At the rev-vdW-DF2 level, the reaction Rh(C2H4)2(acac)* → Rh(CH3C(O)CHC(CH2)O)(C2H4)2* + H* on Rh(211) (acac: acetylacetonate) shows a C-H distance in the transition state (breaking bond) of 1.45 Å, a magnitude of the transition state's imaginary frequency (rigid slab) of 738 cm-1, a net Bader charge on the adsorbate in the transition state of -0.37 e and a zero-point correction to the forward barrier of -0.12 eV.

At the r2SCAN meta-GGA level, Pd on Al's site at the top of the slip by [001] on (110) in RuAl in Pm-3m (remark: not checked against measurements; the reference site may not be converged; this method probably overstates the magnetism; the straight path's top, though a path that relaxes sideways is lower) shows a segregation energy (on the site nearest the fault plane, negative if bound) of 0.729 eV and a segregation energy (on the lowest site near the fault, negative if bound) of -0.083 eV.

At the DFT-LDA level, anatase TiO2 with 1 Pb for Ti and 1 O vacancy in 16 formula units (lowest arrangement found, stress-free, space group Pm, the ideal anatase cell's axes a ≤ b) (remark: not checked against measurements; includes local shifts around the defects) shows a mean polar displacement of Ti along a of 0.022 Å, a mean polar displacement of Ti along b of 0.000 Å, a mean polar displacement of Ti along c of 0.027 Å and an ionic polarization from formal charges of 10.5 μC/cm².

At the r2SCAN meta-GGA level, SiC in F-43m (in shear on (111) along [11-2], other stresses relaxed) shows a lowest phonon frequency (over a small supercell's wavevectors without the translations, negative if imaginary, at 38.5% shear strain) of 7.37 THz.

According to HISS, interstitial H near the interface of HfO2/SiO2 on Si0.75Ge0.25(001) strained to Si (0.7 Å into the amorphous SiO2 from interface 4, the lower (001) face of Si0.75Ge0.25 against SiO2, bonded to 1 O at charge +1, bonded to 1 Si at charge -1, Fermi level at the VBM of Si0.75Ge0.25, against H2 molecules) (remark: one site in one model; not converged with the cell's size; its depth differs with its charge; not checked against measurements) has a formation energy (charge -1) of 0.63 eV.

At the ωB97M-V//ωB97X-D3(BJ) level, the gas-phase dissociative electron attachment e⁻ + GaMe2(SiMe3) → GaMe(SiMe3) + CH3⁻ (remark: not checked against measurements) shows a thermochemical threshold energy at 0 K of 3.07 eV.

According to r2SCAN ΔSCF, a Ga atom (neighbours O at 1.85, 1.88 and 1.90 Å; H at 1.53 Å; nearest metal Ga at 2.97 Å; 1.53 Å from the defect) at interstitial H (charge -1; as H on metal; nearest metals Ga at 1.5 Å, In at 3.0 Å, Ga at 3.2 Å, Ga at 3.4 Å and Ga at 3.5 Å) in reduced-density amorphous InGaZnO4 (ρ = 4.75 g cm⁻³) (remark: not checked against measurements; a learned potential made the glass; usually not the lowest form at this charge; without the cell's charged background, about 0.2 eV higher per unit of positive charge) has a core-level Ga 2p binding-energy shift (relative to its element's mean in the defect-free film) of -0.35 eV.

According to DFT (PBEsol), the band of the Hf-O stretch of OH bonded to Hf (mixed with the torsion of OH bonded to Hf; one mode per cell) at the reacting site before the step OH* + CF3COOH → O2CCF3* + H2O on hydroxylated monoclinic HfO2(-111) with terminal and bridging OH densities of 2.3 and 2.3 nm⁻² respectively (1.3 nm² cell) (remark: such values missed their lab check in r2SCAN+rVV10) has a harmonic wavenumber of 508 cm-1.

At the DFT (PBEsol) level, the band of the C-Si stretch of SiH bonded to C and two Cl (mixed with the skeletal bend at C bonded to four Si; one mode per cell) at the reacting site after the step SiH2Cl2(g) → SiHCl2* + H* (at the two atoms of one dimer (bare Si and bare C)) on pristine Si(001)(2×1) (2.4 nm² cell) (remark: not checked against measurements; the product may have lower forms) shows an infrared intensity (per cell, field normal to the surface) of 26 km/mol.

According to r2SCAN+rVV10, the reaction O-SiH3* + NH2 → O-SiH2* + NH3 (hydrogen abstraction by a radical; following O-H* + SiH3(NiPr2) → O-SiH3* + HNiPr2; the grafted Si is bonded to one O of the surface) on low-cristobalite SiO2(101) carrying 4.9 single (Q³) SiOH groups per 100 Å² (1.63 nm² cell) (remark: not checked against measurements) has a reaction energy (from the separated reactants to the separated products) of -0.72 eV, a reaction energy (from the separated reactants to the adsorbed products, before desorption) of -1.31 eV and a desorption energy of the gaseous product of 0.58 eV.

According to LC-ωPBE-D3(BJ)/SMD//B3LYP-D4, the In-O bond-breaking reaction in wet etching of In silicate (cluster model [In(OH)3-OSi(OH)3]⁻) by aqueous HCl (3 further explicit waters, etchant at 1 mol/L, its parts already together, an alternative to the lowest path found, a path on which the metal first binds the new group) (remark: this method missed its lab check; the metal has fewer neighbors than in many solids, so may react far more easily than its film; the metal may hold too few waters; ωB97M-V's barriers on metals are below measured ones; forms with a further bridge, which can be much lower, were left out) has a Gibbs energy barrier at 25 °C (largest rise from the reactants or any minimum reached first) of 36.3 kJ/mol.

At the r2SCAN+rVV10 on rev-vdW-DF2 geometries level, an ordered monolayer of the thiol C12H26S (R-SH → RS* + H*, R = dodecyl, H* on a surface anion) on bare (001) surface of the monoclinic polymorph of WO3 (1.84 molecules per nm², 1 per cell) (remark: this kind of calculation missed its lab check; such changes were mostly too negative; protons moved, so the layer isn't quite the equation's product) shows a change in work function on coating (the step in the vacuum level, with no band bending) of -1.21 eV.

According to PBEsol (partly with r2SCAN force constants) + T-matrix and Boltzmann transport, a Te-for-Sb substitution in zinc-blende GaSb (charge +1, no free-carrier scattering, 1e20 defects/cm³) (remark: the same calculation in r2SCAN missed its lab check on dopants that give free carriers; the defect's scattering is probably a little low; the host's gap nearly or wholly closes in this functional) has a mean phonon-defect scattering rate (0.5 THz) of 0.0080 ns⁻¹, a mean phonon-defect scattering rate (1 THz) of 0.33 ns⁻¹, a mean phonon-defect scattering rate (1.5 THz) of 6.3 ns⁻¹, a mean phonon-defect scattering rate (2 THz) of 3.7 ns⁻¹ and a mean phonon-defect scattering rate (3 THz) of 4.3 ns⁻¹.

According to r2SCAN with semicore states, a Ga atom (bonded to 4 O at 1.83 to 1.89 Å) in amorphous In-Ga-Zn oxide (In:Ga:Zn = 1:3:2) (defect-free, quenched sample 2) (remark: such values missed their lab check; a learned potential made the glass) has a quadrupole coupling C_Q of ⁷¹Ga of 16.7 MHz.

At the B2GP-PLYP-D3(BJ)//ωB97X-D3(BJ) level, the reaction CClBr2(g) + e⁻ → CClBr⁺(g) + Br(g) + 2e⁻ (remark: not checked against measurements) shows a thermochemical threshold energy at 0 K of 11.14 eV.

At the optB88-vdW//rev-vdW-DF2 level, ScBr3_ads + Al_ads → ScBr2_ads + AlBr_ads on (Al,Sc)-terminated Al3Sc(111) (remark: this method puts whole depositions too far uphill) shows a reaction energy (each species adsorbed separately) of 0.86 eV.